Compound; System; Theory; Remark; Molecular E_ads, negative for exothermic adsorption [eV]
a-SiO₂ slab with 4.1 surface OH per nm²; "HfCl4 adsorbed on a full inhibitor layer of HCOOH (bound by HCOOH + OH* → CHO2* + H2O; 4.1 per nm²), 1.45 nm² cell"; optB88-vdW//r²SCAN+rVV10; "not checked against measurements; one patch of a glass that a learned potential made; the slab has a lower form"; -1.27
bare Ru(0001) surface; "HfCl4 adsorbed on a full inhibitor layer of hexanethiol (bound by HexSH → C6H13S* + ½ H2; 5.7 per nm²), 1.57 nm² cell"; rev-vdW-DF2//r²SCAN+rVV10; not checked against measurements; -0.25